When C on O's site next to F on O's site in HfO2 in Pca21 (charge +2, spin 1/2, on the O site with 3 Hf at a mean 2.10 Å and the O site with 3 Hf at a mean 2.10 Å, about C1 symmetry, nucleus: Hf with 6 O at 2.04 to 2.26 Å and 1 C at 2.47 Å, 2.47 Å from the atom with the most spin) is calculated with HSE06 (remark: the electron may be partly the host's own; the isotropic part lacks core polarization), the hafnium-177 hyperfine interaction tensor eigenvalue closest to zero is 93.4 MHz, the hafnium-177 hyperfine interaction tensor eigenvalue with the middle absolute value is 94.3 MHz and the ¹⁷⁷Hf A-tensor eigenvalue of largest magnitude is 120 MHz.

We ran HSE06 on the Al–Ta complex (AlZr–TaHf) in HfZrO4 in Pc, No. 7 (polar orthorhombic phase, Hf and Zr in alternate (001) planes, charge -1, spin 1/2, about C1 symmetry, nucleus: Hf with 7 O at 2.04 to 2.25 Å, 3.49 Å from the atom with the most spin) (remark: hardly checked against measurements for such a metal; the isotropic part lacks core polarization) and found that its hafnium-177 hyperfine interaction tensor eigenvalue closest to zero is 16.9 MHz, its hafnium-177 hyperfine interaction tensor eigenvalue with the middle absolute value is 17.6 MHz and its ¹⁷⁷Hf A-tensor eigenvalue of largest magnitude is 18.6 MHz.